[DD-r2SCAN] rhombohedral perovskite LAO, Cr_{Al}, net spin moment: 1 μB for charge +2, 2 μB for charge +1 (remark: a lower electronic state was found; such values missed their lab check): relaxation energy in charge state +2, from the equilibrium geometry of charge state +1 = 0.86 eV, Huang-Rhys parameter for charge state +2, from the relaxed geometry of charge state +1 = 16, effective phonon energy ħΩ in charge state +2, along the +2/+1 configuration coordinate = 46 meV, relaxation energy in charge state +1, from the equilibrium geometry of charge state +2 = 0.94 eV, Huang-Rhys parameter for charge state +1, from the relaxed geometry of charge state +2 = 17, effective phonon energy ħΩ in charge state +1, along the +2/+1 configuration coordinate = 47 meV
[r2SCAN] wurtzite GaN in P63mc, Fe on Ga's site next to a vacancy of Ga, net spin 6 μB at charge -2 and 5 μB at charge -3, in a metastable form at charge -3 (remark: the spin is unsure; a lower electronic state was found; such values missed their lab check): relaxation energy in charge state -2, from the equilibrium geometry of charge state -3 = 0.34 eV, Huang-Rhys parameter for charge state -2, from the relaxed geometry of charge state -3 = 7.6, effective phonon energy ħΩ in charge state -2, along the -2/-3 configuration coordinate = 33 meV, relaxation energy in charge state -3, from the equilibrium geometry of charge state -2 = 0.50 eV, Huang-Rhys parameter for charge state -3, from the relaxed geometry of charge state -2 = 11, effective phonon energy ħΩ in charge state -3, along the -2/-3 configuration coordinate = 40 meV
[HSE06] w-aluminum nitride, Re_{Al}, net spin moment: 0 μB for charge +4, 1 μB for charge +3 (remark: an unsure charge correction; such values missed their lab check): relaxation energy in charge state +4, from the equilibrium geometry of charge state +3 = 0.74 eV, Huang-Rhys parameter for charge state +4, from the relaxed geometry of charge state +3 = 11, effective phonon energy ħΩ in charge state +4, along the +4/+3 configuration coordinate = 56 meV, relaxation energy in charge state +3, from the equilibrium geometry of charge state +4 = 0.76 eV, Huang-Rhys parameter for charge state +3, from the relaxed geometry of charge state +4 = 12, effective phonon energy ħΩ in charge state +3, along the +4/+3 configuration coordinate = 57 meV
[HISS] zinc blende silicon carbide, B_{Si}, net spin moment: 1 μB for charge 0, 0 μB for charge -1 (remark: from an extrapolated curve; such values missed their lab check): relaxation energy in charge state 0, from the equilibrium geometry of charge state -1 = 1.06 eV, Huang-Rhys parameter for charge state 0, from the relaxed geometry of charge state -1 = 20
[DD-r2SCAN] monoclinic gallium(III) oxide, N_{O}-Va_{O} associate, O sites with 4 Ga ligands, mean bond length 2.01 Å, and 3 Ga ligands, mean bond length 1.87 Å, net spin moment 1 μB when the charge is 0 and 0 μB when it is -1, metastable geometry at charge 0 (remark: one charge is never the lowest (negative U); such values missed their lab check): relaxation energy in charge state 0, from the equilibrium geometry of charge state -1 = 1.33 eV, Huang-Rhys parameter for charge state 0, from the relaxed geometry of charge state -1 = 44, effective phonon energy ħΩ in charge state 0, along the 0/-1 configuration coordinate = 26 meV, relaxation energy in charge state -1, from the equilibrium geometry of charge state 0 = 1.49 eV, Huang-Rhys parameter for charge state -1, from the relaxed geometry of charge state 0 = 41, effective phonon energy ħΩ in charge state -1, along the 0/-1 configuration coordinate = 32 meV
[DD-r2SCAN] tetragonal SrTiO3 in I4/mcm, vacancy of Ti, net spin 0 μB at charge 0 and 1 μB at charge -1, in a metastable form at charge 0 (remark: a lower electronic state was found; one charge is never the lowest (negative U); one charge would lose its carrier to a band; depends on the cell's size; may include a distortion of the host itself; such values missed their lab check): relaxation energy in charge state 0, from the equilibrium geometry of charge state -1 = 0.78 eV, Huang-Rhys parameter for charge state 0, from the relaxed geometry of charge state -1 = 26, effective phonon energy ħΩ in charge state 0, along the 0/-1 configuration coordinate = 20 meV, relaxation energy in charge state -1, from the equilibrium geometry of charge state 0 = 1.16 eV, Huang-Rhys parameter for charge state -1, from the relaxed geometry of charge state 0 = 38, effective phonon energy ħΩ in charge state -1, along the 0/-1 configuration coordinate = 24 meV
[HSE06] monoclinic IGZO (InGaZnO4) in P2/m, N_{O}-Zn_{Ga} associate, cation-ordered structure, O site coordinated by 2 Ga + 2 Zn, average distance 1.99 Å, total magnetic moment 2 μB for q = +2 and 1 μB for q = +1, metastable configuration for q = +1 (remark: one charge is never the lowest (negative U); such values missed their lab check): relaxation energy in charge state +2, from the equilibrium geometry of charge state +1 = 1.32 eV, Huang-Rhys parameter for charge state +2, from the relaxed geometry of charge state +1 = 39, effective phonon energy ħΩ in charge state +2, along the +2/+1 configuration coordinate = 30 meV, relaxation energy in charge state +1, from the equilibrium geometry of charge state +2 = 1.44 eV, Huang-Rhys parameter for charge state +1, from the relaxed geometry of charge state +2 = 42, effective phonon energy ħΩ in charge state +1, along the +2/+1 configuration coordinate = 31 meV
[DD-r2SCAN] ordered Hf0.5Zr0.5O2 in Pc, Rh_{Hf}, M_tot = 1 μ_B at q = -4, M_tot = 0 μ_B at q = -5, metastable state at q = -5 (remark: it has rearranged away from the named sites; one charge is never the lowest (negative U); such values missed their lab check): relaxation energy in charge state -4, from the equilibrium geometry of charge state -5 = 1.17 eV, Huang-Rhys parameter for charge state -4, from the relaxed geometry of charge state -5 = 41, effective phonon energy ħΩ in charge state -4, along the -4/-5 configuration coordinate = 24 meV, relaxation energy in charge state -5, from the equilibrium geometry of charge state -4 = 1.15 eV, Huang-Rhys parameter for charge state -5, from the relaxed geometry of charge state -4 = 38, effective phonon energy ħΩ in charge state -5, along the -4/-5 configuration coordinate = 25 meV
[r2SCAN] monoclinic hafnia in P21/c, Si_{Hf}-W_{Hf} associate, M_tot = 1 μ_B at q = -1, M_tot = 2 μ_B at q = -2, metastable state at q = -1 (remark: may be a broken-symmetry spin state; such values missed their lab check): relaxation energy in charge state -1, from the equilibrium geometry of charge state -2 = 1.26 eV, Huang-Rhys parameter for charge state -1, from the relaxed geometry of charge state -2 = 35, effective phonon energy ħΩ in charge state -1, along the -1/-2 configuration coordinate = 31 meV, relaxation energy in charge state -2, from the equilibrium geometry of charge state -1 = 0.90 eV, Huang-Rhys parameter for charge state -2, from the relaxed geometry of charge state -1 = 29, effective phonon energy ħΩ in charge state -2, along the -1/-2 configuration coordinate = 24 meV
[DD-RSH-CAM] zinc-blende GeSi in F-43m, Nb on Si's site (remark: a charge may not be stable; unreliable, as a larger cell changes the relaxation energy greatly): structural relaxation energy after a defect of charge 0 captures an electron = 0.17 eV, mean phonon energy E_ph for capture of an electron by the 0 charge state = 23 meV
[DD-r2SCAN] zinc blende gallium(III) phosphide in F-43m, Re_{Ga}, net spin moment: 0 μB for charge 0, 1 μB for charge -1 (remark: such values missed their lab check): relaxation energy in charge state 0, from the equilibrium geometry of charge state -1 = 0.17 eV, Huang-Rhys parameter for charge state 0, from the relaxed geometry of charge state -1 = 9.0, effective phonon energy ħΩ in charge state 0, along the 0/-1 configuration coordinate = 17 meV, relaxation energy in charge state -1, from the equilibrium geometry of charge state 0 = 0.16 eV, Huang-Rhys parameter for charge state -1, from the relaxed geometry of charge state 0 = 8.6, effective phonon energy ħΩ in charge state -1, along the 0/-1 configuration coordinate = 17 meV
[DD-r2SCAN] wurtzite zinc(II) oxide, Si_{Zn}-Va_{O} associate, net spin moment: 1 μB for charge +3, 0 μB for charge +2 (remark: one charge is never the lowest (negative U); the pair isn't bound at some charges; such values missed their lab check): relaxation energy in charge state +3, from the equilibrium geometry of charge state +2 = 1.12 eV, Huang-Rhys parameter for charge state +3, from the relaxed geometry of charge state +2 = 60, effective phonon energy ħΩ in charge state +3, along the +3/+2 configuration coordinate = 16 meV, relaxation energy in charge state +2, from the equilibrium geometry of charge state +3 = 0.99 eV, Huang-Rhys parameter for charge state +2, from the relaxed geometry of charge state +3 = 39, effective phonon energy ħΩ in charge state +2, along the +3/+2 configuration coordinate = 22 meV
[r2SCAN] alpha-quartz silicon dioxide in P3221, Tc_{Si}, net spin moment: 3 μB for charge 0, 4 μB for charge -1 (remark: such values missed their lab check): relaxation energy in charge state 0, from the equilibrium geometry of charge state -1 = 1.50 eV, Huang-Rhys parameter for charge state 0, from the relaxed geometry of charge state -1 = 61, effective phonon energy ħΩ in charge state 0, along the 0/-1 configuration coordinate = 20 meV, relaxation energy in charge state -1, from the equilibrium geometry of charge state 0 = 1.45 eV, Huang-Rhys parameter for charge state -1, from the relaxed geometry of charge state 0 = 48, effective phonon energy ħΩ in charge state -1, along the 0/-1 configuration coordinate = 25 meV
[HISS] 2H-tungsten diselenide in P63/mmc, Va_{W}, net spin moment: 2 μB for charge -2, 1 μB for charge -3 (remark: the spin is unsure; an unsure charge correction; such values missed their lab check): relaxation energy in charge state -2, from the equilibrium geometry of charge state -3 = 0.03 eV, Huang-Rhys parameter for charge state -2, from the relaxed geometry of charge state -3 = 2.9, effective phonon energy ħΩ in charge state -2, along the -2/-3 configuration coordinate = 12 meV, relaxation energy in charge state -3, from the equilibrium geometry of charge state -2 = 0.07 eV, Huang-Rhys parameter for charge state -3, from the relaxed geometry of charge state -2 = 6.0, effective phonon energy ħΩ in charge state -3, along the -2/-3 configuration coordinate = 11 meV
[r2SCAN+rVV10 with HSE06 band edges] cubic ordered AlSb0.75As0.25 in P-43m, Pd_{Al}, atomically ordered alloy (remark: unreliable, as a larger cell changes the relaxation energy greatly): reorganization energy for hole capture by the q = -1 defect = 0.13 eV, average vibrational quantum for hole capture by a center of charge -1 = 23 meV
[r2SCAN] diamond cubic silicon, Sn_{Si}-N_{i} associate, net spin moment: 0 μB for charge +1, 1 μB for charge 0 (remark: such values missed their lab check): relaxation energy in charge state +1, from the equilibrium geometry of charge state 0 = 0.09 eV, Huang-Rhys parameter for charge state +1, from the relaxed geometry of charge state 0 = 4.7, effective phonon energy ħΩ in charge state +1, along the +1/0 configuration coordinate = 20 meV, relaxation energy in charge state 0, from the equilibrium geometry of charge state +1 = 0.09 eV, Huang-Rhys parameter for charge state 0, from the relaxed geometry of charge state +1 = 4.6, effective phonon energy ħΩ in charge state 0, along the +1/0 configuration coordinate = 20 meV